| Formula | Symmetry | Functional | D_calc [g cm⁻³] | Mean nearest-neighbor separation [Å] | Unit-cell parameter a [Å] | c-axis lattice parameter [Å] | Mean bond length between the Nb site and its 6 nearest neighbours [Å] |
|---|---|---|---|---|---|---|---|
| NbSTe | P-3m1 | PBE+D3(BJ) | 6.413 | 2.563 | 3.497 | 12.35 | 2.627 |